Calculations on tantalum-site bismuth in hafnium zirconium tantalum sulfide HfZrTaS$_6$ in P3m1 (1 in 4) with OFR2 yield a DOS within ~0.4 eV of E$_F$ of 0.208 states/eV per atom.